a-SiO2 (4.1 OH/nm²), reaction O-H* + Ru(EtCp)2 → O-Ru(EtCp)* + EtCpH (Ru(EtCp)2 = bis(ethylcyclopentadienyl)ruthenium) at a full inhibitor layer of pivalic acid (bound by tBuCOOH + OH* → C5H9O2* + H2O; 2.8 per nm²), 1.45 nm² cell by r2SCAN+rVV10 (remark: one patch of a glass that a learned potential made; the slab has a lower form) => Bader charge of the reacting O atom at the transition state -1.47 e, Bader charge of the reacting H atom at the transition state 0.42 e, Bader charge of the reacting Ru atom at the transition state 0.80 e, Bader charge of the reacting C atom at the transition state -0.19 e
NH2/NH-terminated β-Si3N4(0001) (6.0 NH2 nm⁻², 6.0 NH nm⁻²), reaction N-H* + Si2Cl6 → N-Si(SiCl3)Cl2* + HCl (first ligand exchange; SiCl3 = trichlorosilyl), 1.50 nm² cell by rev-vdW-DF2//r2SCAN+rVV10 (remark: not checked against measurements) => adsorption energy before reaction (negative if bound) -0.69 eV
gaseous CoF2(OH), name: difluoro(hydroxo)cobalt by ωB97X-D3(BJ) => Hirshfeld charge on the Co atom 0.65 e, Hirshfeld charge on each F atom -0.26 e, Hirshfeld charge on the hydroxo ligand -0.12 e, Hirshfeld spin population on the Co atom 3.07, Hirshfeld spin population on each F atom 0.26, Hirshfeld spin population on the hydroxo ligand 0.40
Rh [Fm-3m], O interstitial migration by r2SCAN+rVV10 + harmonic transition-state theory on rescaled r2SCAN geometries and vibrations (remark: the same calculation in r2SCAN missed its lab check on diffusivities) => log10 of the diffusivity in m²/s (100 °C) -27.2, log10 of the diffusivity in m²/s (400 °C) -17.8, log10 of the diffusivity in m²/s (800 °C) -13.5, activation energy of diffusion (Arrhenius slope at 400 °C) 1.55 eV, log10 of the diffusion prefactor D0 in m²/s (400 °C) -6.2
unsupported (001) nanosheet comprising 6 cationic layers of antipolar Pbca-HfO2, indexed on a 10.0 × 5.2 × 5.0 Å cell, at -1.5% biaxial strain, bare by one-shot HSE06 on r2SCAN+rVV10 orbitals and geometries (remark: not checked against measurements) => surface energy (mean of both faces, relative to the equally strained crystal) 1.80 J/m2, energy relative to the bulk monoclinic (P21/c) phase without strain 555.6 meV per cation, energy of the equally strained crystal that it was cut from relative to the bulk monoclinic (P21/c) phase without strain 82.6 meV per cation
bare CoSi2(111) slab whose topmost trilayer is Si–Co–Si, Mo atom (bonded to 6 C, and to Si of the surface) of intact adsorbed Mo(CO)6, coverage 0.91 per nm² by RPBE ΔSCF on r2SCAN+rVV10 geometries (remark: its lab check passed, but had no case like this; its calibration, in a metal, may not carry over; at best metastable, as a reacted form is lower; less sure for a transition metal in a compound) => core-level Mo 3d5/2 binding energy (from the Fermi level, calibrated to one measured line) 228.64 eV
the aqueous half-reaction [SeO3(OH)]⁻ + 2 H⁺ + 2 e⁻ ⇌ [SeO2(OH)]⁻ + H2O by r2SCAN-D4/SMD//B3LYP-D4 with no outer waters (remark: the same calculation in ωB97M-V/SMD missed its lab check; the method's mean absolute error on like measurements is 0.26 V) => standard reduction potential vs SHE 0.83 V
gaseous BCl2(OSiMe3), name: dichloro(trimethylsiloxy)borane by ωB97X-D3(BJ) => shortest B-Cl distance (center to ligand) 1.761 Å, longest B-Cl distance (center to ligand) 1.774 Å, B-O distance 1.324 Å, Cl-B-Cl angle 117 degrees, smallest Cl-B-O angle 120 degrees, largest Cl-B-O angle 122 degrees
the reaction MoO(CH2CHCH2)* → Mo(CH2CHCH2)* + O* on Mo(321) by harmonic transition-state theory on r2SCAN+rVV10//rev-vdW-DF2 (remark: the same calculation in rev-vdW-DF2 missed its lab check on barriers) => log10 of the forward rate constant in s⁻¹ (200 °C) 7.6, log10 of the forward rate constant in s⁻¹ (300 °C) 8.5, log10 of the forward rate constant in s⁻¹ (400 °C) 9.2, log10 of the backward rate constant in s⁻¹ (300 °C, per site at unit coverages) 7.0
a-InGaZnO (In:Ga:Zn = 3:1:2), O atom (of a hydroxyl; neighbours Zn at 2.07 Å (which has 4 O), In at 2.12 Å (5 O); H at 0.981 Å; 0.98 Å from the defect) at interstitial H (charge +1; as a hydroxyl; nearest metals Zn at 2.4 Å, In at 2.7 Å, In at 2.7 Å, In at 2.7 Å and Ga at 3.4 Å), 1 eV broadening, energy scale calibrated to ZnO's measured peak by LAK with a full core hole on r2SCAN geometries (remark: such values missed their lab check; a learned potential made the glass) => onset of the O K-edge absorption (where the cross-section reaches 0.25 Mb) 533.09 eV, centroid of the O K-edge absorption (over 528 to 548 eV) 539.22 eV, peak energy of the O K-edge absorption (1st of 3 peaks) 535.2 eV, peak energy of the O K-edge absorption (2nd of 3 peaks) 538.3 eV, peak energy of the O K-edge absorption (3rd of 3 peaks) 541.5 eV
(0001) face of bare cobalt, ordered monolayer of the amine C8H19N (R-NH2 → RNH2*, R = octyl), 3.81 molecules per nm², 1 per cell by optB88-vdW on rev-vdW-DF2 geometries (remark: this kind of calculation missed its lab check; such changes were mostly too negative; noisy by about 0.05 eV) => change in work function on coating -2.57 eV
bare α-Al2O3(0001), reacted acetylacetone (enol) (split into C5H7O2 (on Al) and H (on O)), coverage 0.73 per nm² by r2SCAN on r2SCAN+rVV10 geometries (remark: other products may be lower) => shift of the vacuum level by the adsorbate (relative to the adsorbate-free surface) -0.43 eV